{"compound": "tetragonal ordered In0.5Al0.5As0.5Sb0.5", "space_group": "P-4m2, tetragonal", "system": "neutral antisite antimony on the aluminum sublattice, 32-atom supercell", "method": "HSE06", "calculated energy separation between the highest filled and lowest empty states [eV]": 0.000, "maximum atom-resolved spin moment [μ_B]": 0.000}
{"compound": "In3N2P", "space_group": "P1", "system": "neutral P interstitial, 24-atom cell", "method": "r²SCAN", "calculated energy separation between the highest filled and lowest empty states [eV]": 0.000}
{"compound": "Mo4SSe6Te", "space_group": "P3m1", "system": "neutral Se interstitial, 48-atom cell", "method": "SCAN", "remark": "doubtful: the cells may differ in a second way, such as a distortion that only some of them made, so their differences needn't come from the stated change", "calculated energy separation between the highest filled and lowest empty states [eV]": 0.108}
{"compound": "rhombohedral ordered Ga0.125Al0.875As0.5Sb0.5", "space_group": "R3m, rhombohedral", "system": "tin-for-antimony substitution (site 2 of 4), 1 out of 12", "method": "vdW-DF-cx", "calculated energy separation between the highest filled and lowest empty states [eV]": 0.000}
{"compound": "GeSb2Te4", "space_group": "R3m", "system": "Cl substituting for Te (next to 6 Sb), 1 in 28", "method": "SOGGA11", "calculated energy separation between the highest filled and lowest empty states [eV]": 0.000}
{"compound": "orthorhombic In2NP", "space_group": "Pmm2, orthorhombic", "system": "neutral interstitial indium, 24-atom supercell", "method": "vdW-DF2", "calculated energy separation between the highest filled and lowest empty states [eV]": 0.000}
{"compound": "tetragonal CuIn2PSe2", "space_group": "I-4m2, tetragonal", "method": "vdW-DF-C09", "calculated energy separation between the highest filled and lowest empty states [eV]": 0.000}
{"compound": "tetragonal MgBi2O6", "space_group": "P42/mnm, tetragonal", "system": "indium-for-magnesium substitution, with 25% indium", "method": "AM05", "calculated energy separation between the highest filled and lowest empty states [eV]": 0.000}
{"compound": "stannite-type Cu2HgSnTe4", "system": "phosphorus-for-mercury substitution, 1 out of 4", "method": "HSE06", "calculated energy separation between the highest filled and lowest empty states [eV]": 0.000}
{"compound": "portlandite (CaH2O2)", "system": "neutral hydrogen vacancy, 45-atom supercell", "method": "HISS", "calculated energy separation between the highest filled and lowest empty states [eV]": 4.475, "total magnetization of the cell [μ_B]": 1, "maximum atom-resolved spin moment [μ_B]": 0.910}
{"compound": "tetragonal ordered Sn0.0625Si0.4375Ge0.5", "space_group": "P-42m, tetragonal", "system": "neutral silicon vacancy (site 3 of 4), 32-atom supercell", "method": "r²SCAN", "calculated energy separation between the highest filled and lowest empty states [eV]": 0.000}
{"compound": "rhombohedral CdCrF6", "space_group": "R-3, rhombohedral", "method": "HSE06", "calculated energy separation between the highest filled and lowest empty states [eV]": 3.146, "maximum atom-resolved spin moment [μ_B]": 1.745}
{"compound": "Mg4B15Ge", "space_group": "P1", "system": "far pair", "method": "HSE06", "calculated energy separation between the highest filled and lowest empty states [eV]": 0.000}
{"compound": "tetragonal ordered HgS0.5Se0.5", "space_group": "I-42d, tetragonal", "system": "neutral interstitial mercury, 32-atom supercell", "method": "LDA", "calculated energy separation between the highest filled and lowest empty states [eV]": 0.132}
{"compound": "In3AlN2P2", "space_group": "Amm2", "system": "neutral P vacancy, 32-atom cell", "method": "HISS", "calculated energy separation between the highest filled and lowest empty states [eV]": 0.000}
{"compound": "trigonal ordered Zr0.5Ti1.5CSe", "space_group": "P3m1, trigonal", "system": "neutral titanium vacancy (site 2 of 3), 32-atom supercell", "method": "r2SCAN+D3(BJ)", "calculated energy separation between the highest filled and lowest empty states [eV]": 0.000}
{"compound": "tetragonal CsKS", "space_group": "P4/nmm, tetragonal", "system": "neutral potassium vacancy, 24-atom supercell", "method": "RS-DDH", "remark": "doubtful: the run may have ended in a false, metastable or unconverged electronic or spin state", "calculated energy separation between the highest filled and lowest empty states [eV]": 0.000}
{"compound": "monoclinic Cd2Hg4ZnTe7", "space_group": "Cm, monoclinic", "system": "iodine-for-tellurium substitution (site 4 of 7), 1 out of 21", "method": "r²SCAN", "calculated energy separation between the highest filled and lowest empty states [eV]": 0.000}
{"compound": "monoclinic ordered CuGaSe1.5Te0.5", "space_group": "C2, monoclinic", "method": "BLYP", "calculated energy separation between the highest filled and lowest empty states [eV]": 0.190}
{"compound": "K3Ta2NbO9", "space_group": "Cmmm", "system": "neutral Ta vacancy, 30-atom cell", "method": "DD-RSH-CAM", "calculated energy separation between the highest filled and lowest empty states [eV]": 1.584, "total magnetization of the cell [μ_B]": 5, "maximum atom-resolved spin moment [μ_B]": 1.264}
{"compound": "zircon-type LuVO4", "space_group": "I41/amd", "system": "Ni substituting for V, 1 in 6", "method": "HSE06", "calculated energy separation between the highest filled and lowest empty states [eV]": 0.000, "total magnetization of the cell [μ_B]": 3, "maximum atom-resolved spin moment [μ_B]": 1.700}
{"compound": "chalcopyrite ZnSiP2", "space_group": "I-42d", "system": "Pb substituting for Zn, 1 in 8", "method": "DD-RSH-CAM", "calculated energy separation between the highest filled and lowest empty states [eV]": 0.000, "maximum atom-resolved spin moment [μ_B]": 0.000}
{"compound": "In5AlAs4Sb2", "space_group": "P1", "method": "optB88-vdW", "calculated energy separation between the highest filled and lowest empty states [eV]": 0.126}
{"compound": "monoclinic LiAuP2", "space_group": "Cc, monoclinic", "system": "neutral antisite lithium on the phosphorus sublattice (5-fold site), 32-atom supercell", "method": "rev-vdW-DF2", "calculated energy separation between the highest filled and lowest empty states [eV]": 0.168}